Calculated properties

r2SCAN+rVV10 run on Ba3PdBi2 in Pnma finished: electrons per atom (filled shells, Bi 6p) = 4.7, band centre from the valence band top (filled shells, Bi 6p) = -1.60 eV
r2SCAN meta-GGA run on Sr₂GaNbO₆ in Fm3̄m, no. 225 finished: electrons per atom (filled shells, Ga 4s) = 0.5, band centre from the valence band top (filled shells, Ga 4s) = -6.21 eV, electrons per atom (filled shells, Ga 4p) = 0.7, band centre from the valence band top (filled shells, Ga 4p) = -3.99 eV, electrons per atom (filled shells, Nb 4d) = 2.6, band centre from the valence band top (filled shells, Nb 4d) = -3.71 eV
r2SCAN+rVV10 run on Rb₃SrIn₃I₈ in R3̄m, no. 166 finished: electrons per atom (filled shells, Rb 4p) = 6.0, band centre from the valence band top (filled shells, Rb 4p) = -10.54 eV, electrons per atom (filled shells, In 5s) = 2.0, band centre from the valence band top (filled shells, In 5s) = -2.51 eV, electrons per atom (filled shells, In 5p) = 0.9, electrons per atom (filled shells, I 5p) = 5.5
r2SCAN+rVV10 run on (NH₄)₂Nd₂(CO₃)(C₂O₄)₃·2H₂O in P1̄, no. 2 finished: electrons per atom (filled shells, N 2p) = 4.2, band centre from the valence band top (filled shells, N 2p) = -7.32 eV, electrons per atom (filled shells, H 1s) = 0.4, band centre from the valence band top (filled shells, H 1s) = -7.43 eV, electrons per atom (filled shells, Nd 5d) = 1.2, band centre from the valence band top (filled shells, Nd 5d) = -3.82 eV
r2SCAN meta-GGA run on LaMg₂Ni₃ in P6/mmm, no. 191 finished: electrons per atom (filled shells, La 5d) = 2.8, band centre from the Fermi level (filled shells, La 5d) = -2.83 eV, electrons per atom (filled shells, La 4f) = 0.3, band centre from the Fermi level (filled shells, La 4f) = -1.85 eV, electrons per atom (filled shells, Ni 3d) = 9.0, band centre from the Fermi level (filled shells, Ni 3d) = -1.92 eV
r2SCAN meta-GGA run on Mg₂NiIrAs₂ in Ibam, no. 72 finished: electrons per atom (filled shells, Ni 3d) = 8.9, band centre from the Fermi level (filled shells, Ni 3d) = -2.19 eV, electrons per atom (filled shells, Ir 5d) = 8.2, band centre from the Fermi level (filled shells, Ir 5d) = -3.33 eV, electrons per atom (filled shells, As 4s) = 1.7, band centre from the Fermi level (filled shells, As 4s) = -12.20 eV
r2SCAN meta-GGA run on Sr2InSi2 in P4/mbm finished: electrons per atom (filled shells, In 5s) = 1.3, band centre from the Fermi level (filled shells, In 5s) = -5.29 eV, electrons per atom (filled shells, In 5p) = 2.4, band centre from the Fermi level (filled shells, In 5p) = -2.12 eV, electrons per atom (filled shells, Si 3p) = 3.4, band centre from the Fermi level (filled shells, Si 3p) = -2.10 eV
r2SCAN meta-GGA run on K₂Na₄Ge₂O₇ in P2₁, no. 4 finished: electrons per atom (filled shells, O 2p) = 5.2, band centre from the valence band top (filled shells, O 2p) = -1.28 eV